First-principles data

Formula & Symmetry & Case & Theory & Result \\
\hline
Ac$_{2}$Ti$_{2}$O$_{7}$ & Cmc2$_{1}$, #36 & - & r2SCAN meta-GGA & theoretical density 7.51 g/cm^3; cohesive energy 6.94 eV per atom \\
Mg$_{2}$HfSn$_{2}$Se$_{8}$ & P4$_{3}$, #78 & - & r²SCAN+rVV10 & theoretical density 5.31 g/cm^3; energy relative to competing phases 119 meV/atom; cohesive energy 3.88 eV per atom \\
Mn9Ga8S20 & P3m1 & - & r2SCAN meta-GGA & theoretical density 3.51 g/cm^3; energy relative to competing phases 66 meV/atom; cohesive energy 3.90 eV per atom \\
TiTaOs$_{2}$ & Fm$\bar{3}$m, #225 & - & r2SCAN meta-GGA & theoretical density 16.54 g/cm^3; energy relative to competing phases 33 meV/atom; cohesive energy 7.79 eV per atom; density of states at the Fermi level 0.72 per eV per atom \\
Hf$_{2}$TiW$_{3}$ & P6$_{3}$/mmc, #194 & - & r2SCAN meta-GGA & theoretical density 14.61 g/cm^3; energy relative to competing phases 48 meV/atom; cohesive energy 6.97 eV per atom; density of states at the Fermi level 0.91 per eV per atom \\
Nb$_{8}$Zn$_{4}$Ga$_{20}$H & Pmm2, #25 & no spin & r2SCAN meta-GGA & theoretical density 7.93 g/cm^3; cohesive energy 3.84 eV per atom; density of states at the Fermi level 0.226 per eV per atom \\
Li4La2BeSiO8 & P-42m & - & HSE06 hybrid DFT & theoretical density 4.61 g/cm^3; energy relative to competing phases 85 meV/atom \\
SrMgC$_{4}$ & P4$_{2}$/nnm, #134 & - & r2SCAN meta-GGA & theoretical density 2.09 g/cm^3; energy relative to competing phases 227 meV/atom; cohesive energy 5.52 eV per atom \\